DFT results

Within vdW-DF, the (11-20) surface of BaLaNO in R3m (5.7 Å film) is found to have an electron affinity χ of 0.7 eV.
YAlO3 in Pnma was studied in MN15, where its calculated maximum gap around the Fermi energy equals 9.191 eV and its calculated occupied-unoccupied gap equals 9.191 eV.
Within r²SCAN, Li substituting for Ni (site 3 of 3) in Fe4Pt2Pd5Ni5 in Cm (10% Li) is found to have a D(E) averaged from about 0.4 eV below to about 0.4 eV above EF of 0.621 states/eV per atom, a spin polarisation of the electronic states near the Fermi level of -58.71 %, a total spin moment per cell of 38.4 Bohr magnetons and a largest local magnetic moment (spin contribution) of 3.381 Bohr magnetons.
Ag2Cu2Pd7Ni in #1 was studied in r²SCAN (remark: doubtful: it includes the strain energy of another functional's geometry), where its excess enthalpy over a mechanical mixture of C2/m Pd4CuAg and C2/m Ni4CuAg equals -8.004 meV atom⁻¹.
Within HSE06, hexagonal Mn3Ge in #194 is found to have a D(E) averaged from about 0.4 eV below to about 0.4 eV above EF of 0.515 states/eV per atom, a spin polarisation of the electronic states near the Fermi level of -53.92 % and a largest local magnetic moment (spin contribution) of 4.281 Bohr magnetons. When Mn3Ge (P63/mmc) is measured, the ordered moment is 2 μB (hexagonal, for Mn, neutron diffraction).
A nanosheet of Sn2MgO3 in #59 (2 layers thick) was studied in HSE06+D3, where its ionization potential equals 4.8 eV.
Within PBEsol+U, Ta substituting for Cr (site 1 of 2) in Cr3Mn3O8 in C2/m (1 in 6) (remark: not the ground state) is found to have a total spin moment per cell of 45 Bohr magnetons and a largest local magnetic moment (spin contribution) of 4.670 Bohr magnetons.
Within r²SCAN, Sn on the In site (next to 3 As and 1 Sb) in Al8In2As5Sb5 in #1 (1 out of 4) is found to have a calculated maximum gap around the Fermi energy of 0.814 eV and a calculated occupied-unoccupied gap of 0.000 eV.